First-principles data

bare (0001)-oriented ruthenium surface, surface Ru atom (bonded to 9 Ru, and to Cl of the adsorbate; level with the adsorbate-free surface's top heavy atom; one of 3 alike) beside reacted HfCp2Cl2 (split into C10H10ClHf (on Ru) and Cl (on Ru)), areal coverage of 0.99 per square nanometer
functional: r2SCAN ΔSCF on r2SCAN+rVV10 geometries
remark: its lab check passed, but had no case like this; other products may be lower
Fermi-referenced Ru 3d5/2 XPS binding energy calibrated to a single measured peak: 279.73 eV
Ru 3d5/2 CLS relative to the substrate component: -0.27 eV
initial-state Ru 3d5/2 chemical shift referenced to the substrate signal: -0.21 eV
final-state relaxation term in BE(Ru 3d5/2) − BE(substrate Ru 3d5/2): -0.06 eV

clean RuAl(110) slab, surface Ru atom (bonded to 6 Al and 4 Ru, and to C and O of the adsorbate; 0.1 Å above the adsorbate-free surface's top heavy atom) beside intact adsorbed CF3COOH, areal coverage of 1.00 per square nanometer
functional: r2SCAN ΔSCF on r2SCAN+rVV10 geometries
remark: its lab check passed, but had no case like this; its calibration, in a metal, may not carry over
Fermi-referenced Ru 3d5/2 XPS binding energy calibrated to a single measured peak: 279.20 eV